Simulation summary

BaNbRhO6 in P312, (11-20) surface, 5.3 Å film | DFT (r2SCAN) | mean nearest-neighbour (NN) spacing 1.923 Å | separation of the film's two opposite outermost atomic planes 5.124 Å | shortest interatomic distance d_min 1.766 Å
(110)-oriented GaCoRuMn surface in F-43m, 4.1-Å-thick slab | PET-OMat-S (machine-learned potential) | specific surface energy 1.98 J/m²